DFT results

Q: What does RPBE give for titanium substituted for ruthenium at the coincidence interface of RuAl(110) and oxygen-terminated alpha-quartz SiO₂(0001) (one solute atom per 1.26 nm², with SiO₂ strained 1.1% and -1% to fit a 10:6 surface-cell match at 0° rotation) (remark: not checked against measurements; an idealized interface, with no sites tried inside the SiO2; the partner has distorted; the host has moments that may be an artifact; the interface was relaxed in a higher electronic state)?
A: The segregation energy from a substitutional site in bulk RuAl (negative if bound) (most stable site) is -2.13 eV.

Task: estimate the r²SCAN result for Co at an Al site of the [1̄11] Σ7 (321) symmetric tilt grain boundary in RuAl with the CsCl structure (replacing the most tightly squeezed aluminum atom, one solute atom for every 1.00 nm²) (remark: not checked against measurements).
Answer: segregation energy from a substitutional site in bulk RuAl (negative if bound) -0.22 eV

Q: What does GGA-PBEsol give for W-for-Al substitution at the CSL interface of RuAl(110) and TiN(111) (N-terminated) (one solute atom per 1.64 nm², with TiN strained 1.7% and -1.2% to fit a 13:21 surface-cell match at 11.3° rotation) (remark: not checked against measurements; an idealized interface, with no sites tried inside the TiN)?
A: The segregation energy from a substitutional site in bulk RuAl (negative if bound) (most stable site) is 0.04 eV.

Q: What does r²SCAN give for W in place of Al at the RuAl(110) / 3C-SiC(111) (Si-terminated) coincidence interface (one solute atom per 1.64 nm², with SiC strained 0.8% and -1.3% to fit a 13:20 surface-cell match at 16.1° rotation) (remark: not checked against measurements; an idealized interface, with no sites tried inside the SiC; the host has moments that may be an artifact)?
A: The segregation energy from a substitutional site in bulk RuAl (negative if bound) (most stable site) is 0.15 eV.